With PBEsol ΔSCF on r²SCAN+rVV10 geometries, we obtain for a surface Hf atom (bonded to 5 O, and to 2 O of the adsorbate; 1.1 Å below the adsorbate-free surface's top heavy atom) beside reacted acetic acid (split into C2H3O (on Hf and O) and OH (on Hf)) on bare monoclinic HfO2(001) (coverage 0.95 per nm²) (remark: its lab check passed, but had no case like this; the surface is metastable, as it has a lower form; other products may be lower; less sure for a transition metal in a compound) a Hf 4f7/2 core-level shift with respect to the substrate line of 0.15 eV.